Simulation summary

Cs₂SnI₆ (Fm3̄m) by PBE+D3(BJ) (remark: doubtful: it includes the strain energy of another functional's geometry) -> formation energy -1.26 eV/atom
AlN, (112̄0) slab, ~8 Å thick, outermost Al replaced by In by PBE0@PBE -> ionization potential 6.01 eV
Zn₆P₃I₂Br (P31m) by PET-OMAD-S (machine-learned potential) -> Hill shear modulus 12.90 GPa, Young's modulus (Voigt–Reuss–Hill average) 33.99 GPa, highest zone-center phonon frequency of the computed cell 382.1 cm⁻¹, excess enthalpy over a mechanical mixture of P3m1 Zn₂PI and P3m1 Zn₂PBr -1.843 meV/atom, Poisson's ratio (Voigt–Reuss–Hill average) 0.318, longitudinal sound speed in the polycrystalline material 3.233 km/s
AuInTe₂ (R3m) by PET-OMAD-S (machine-learned potential) -> compression modulus 46 GPa